First-principles data

Ga substituting for Ge (next to 3 Se) in a sheet of Ge3SSeTe (1 in 12) was studied in DFT-LDA (remark: doubtful: it includes the strain energy of another functional's geometry), where its substitution energy equals -0.4 eV.
Substitutional arsenic on the selenium site (As(Se)) in GeSSe [P3m1] (on 1 of 9 sublattice sites) was studied in PET-MAD-S 1.6+D3(BJ) (machine-learned potential), where its substitution energy equals 1.6 eV.
Within GGA-PBEsol, substitutional zirconium on the yttrium site (Zr(Y)) in tetragonal YC2 (on 1 of 8 sublattice sites) is found to have a substitution energy of 0.6 eV.
Within revTPSS, Ga substituting for Si in AlTaCSi [R3m] (1 in 7) (remark: doubtful: it includes the strain energy of another functional's geometry) is found to have a substitution energy of 0.0 eV.
Within GGA-PBEsol, Hg substituting for Zn (site 1 of 2) in Cd2Zn2S3Se [P3m1] (1 in 8) is found to have a substitution energy of 1.1 eV.
Substitutional zirconium on the niobium site (Zr(Nb)) in HfNbC2 [R-3m] (on 1 of 7 sublattice sites) was studied in AM05 (remark: doubtful: it includes the strain energy of another functional's geometry), where its substitution energy equals -0.6 eV.
Within PBE+D3(BJ), Si substituting for N (site 2 of 2) in B3N2P [R32] (1 in 12) is found to have a substitution energy of 2.7 eV.
Substitutional gallium on the lead site (Ga(Pb)) in A15 Nb3Pb [Pm-3n] (on 1 of 8 sublattice sites) was studied in MACE-MPA-0 (machine-learned potential), where its substitution energy equals -1.3 eV.
Within PET-OMat-S (machine-learned potential), substitutional phosphorus on the sulfur site (P(S)) in HfSTe [P3m1] (on 1 of 9 sublattice sites) (remark: doubtful: it includes the strain energy of another functional's geometry) is found to have a substitution energy of 1.5 eV.
Substitutional phosphorus on the carbon site (P(C)) (site 1 of 3) in Ti4NbAl2C3 [R3m] (on 1 of 12 sublattice sites) was studied in GGA-PBEsol, where its substitution energy equals 1.5 eV.
Within GGA-PBE, substitutional cerium on the aluminum site (Ce(Al)) (4-fold site) in theta-Al2O3 (on 1 of 12 sublattice sites) is found to have a substitution energy of 1.9 eV.
Within r²SCAN, substitutional gallium on the lithium site (Ga(Li)) in NaCl-type LiH (on 1 of 27 sublattice sites) is found to have a substitution energy of 3.5 eV.
Within GGA-PBE, Ge substituting for P (site 4 of 5) in Ga3Al2P5 [Cm] (1 in 15) is found to have a substitution energy of 2.2 eV.
Within vdW-DF-C09, Ge substituting for Al (site 3 of 5) in GaAl5N6 [P3m1] (1 in 20) (remark: doubtful: it includes the strain energy of another functional's geometry) is found to have a substitution energy of 4.8 eV.
Within GGA-PBE, substitutional indium on the silver site (In(Ag)) in KMo2AgC2 [P-6m2] (on 1 of 4 sublattice sites) is found to have a substitution energy of -1.0 eV.
Substitutional zinc on the gallium site (Zn(Ga)) (site 2 of 2) in YGa2N3 [P3m1] (on 1 of 8 sublattice sites) was studied in r²SCAN+rVV10, where its substitution energy equals 2.4 eV.